Computed values

Task: estimate the r²SCAN result for Na2W2O7 (sodium ditungstate) (P21).
Answer: net spin moment 0.00 μ_B/atom

Q: What does r²SCAN give for Sc6Fe16Ga7 (Fm-3m)?
A: The net spin moment is 1.34 μ_B/atom.

Q: What does r2SCAN+rVV10 give for B4O3N2 (Fmm2)?
A: The net spin moment is 0.00 μ_B/atom.

Q: What does r2SCAN+rVV10 give for Ir4Ge3As2Se3 (P1)?
A: The net spin moment is 0.00 μ_B/atom.

Task: estimate the HSE result for lanthanum hafnium oxide pyrochlore.
Answer: net spin moment 0.00 μ_B/atom

Task: estimate the r²SCAN result for Li6CaPb2Bi (Immm).
Answer: net spin moment 0.00 μ_B/atom

Q: What does r²SCAN give for rock-salt LaP (Fm-3m)?
A: The net spin moment is 0.00 μ_B/atom.

Q: What does GGA-PBEsol give for Ir2Pt4InSn (P4/mmm)?
A: The net spin moment is 0.00 μ_B/atom.

Q: What does r2SCAN+rVV10 give for ordered W0.75Mo0.25Se2 (P-6m2)?
A: The net spin moment is 0.00 μ_B/atom.

Task: estimate the r²SCAN result for AgGa3 (R-3m).
Answer: net spin moment 0.00 μ_B/atom

Q: What does r²SCAN give for PbNb2O6 (R3m)?
A: The net spin moment is 0.00 μ_B/atom.

Task: estimate the HSE result for ZnSb2Se (R3m).
Answer: net spin moment 0.00 μ_B/atom

Task: estimate the r²SCAN result for Co2BeSi (Fm-3m).
Answer: net spin moment 0.00 μ_B/atom

Q: What does r²SCAN give for TlCdO2 (P4/mmm)?
A: The net spin moment is 0.00 μ_B/atom.

Task: estimate the r2SCAN+D4 result for WTe2O7 (Pmn21).
Answer: net spin moment 0.00 μ_B/atom

Task: estimate the r2SCAN+rVV10 result for YIr3B (Pm-3m).
Answer: net spin moment 0.00 μ_B/atom

Q: What does r²SCAN give for ScVC2 (P63/mmc)?
A: The net spin moment is 0.00 μ_B/atom.

Q: What does HSE give for MgZn2Ti2Nb2O12 (R-3)?
A: The net spin moment is 0.00 μ_B/atom.

Q: What does r²SCAN give for ScZr2B2N2 (R-3m)?
A: The net spin moment is 0.00 μ_B/atom.

Task: estimate the HSE result for YMoB4 (Pbam).
Answer: net spin moment 0.00 μ_B/atom

Task: estimate the r²SCAN result for Ba3Sb2O8 (R-3m).
Answer: net spin moment 0.00 μ_B/atom

Task: estimate the r2SCAN+rVV10 result for Zn2TeSe (R3m).
Answer: net spin moment 0.00 μ_B/atom

Q: What does r²SCAN give for Li3Sr2InO4 (R3m)?
A: The net spin moment is 0.00 μ_B/atom.

Q: What does HSE06+D3 give for LaF2 (P63/mmc)?
A: The net spin moment is 0.00 μ_B/atom.

Q: What does r2SCAN+U give for SrCu2O2 (I41/amd)?
A: The net spin moment is 0.00 μ_B/atom.

Q: What does r²SCAN give for Re4Al3 (I4/mmm)?
A: The net spin moment is 0.00 μ_B/atom.

Q: What does r²SCAN give for CaPd5 (P6/mmm)?
A: The net spin moment is 0.00 μ_B/atom.

Task: estimate the r2SCAN+D4 result for PtAg4H (R-3m).
Answer: net spin moment 0.00 μ_B/atom

Q: What does r²SCAN give for La6NiIn2 (Fm-3m)?
A: The net spin moment is 0.00 μ_B/atom.

Task: estimate the r²SCAN result for Sc2TcAl (Fm-3m).
Answer: net spin moment 0.00 μ_B/atom

Q: What does r2SCAN+rVV10 give for Sr16CoCuSi30 (Pmm2)?
A: The net spin moment is 0.00 μ_B/atom.

Q: What does r2SCAN+rVV10 give for ordered Mg0.25Cd0.25Zn0.5Te (Cm)?
A: The net spin moment is 0.00 μ_B/atom.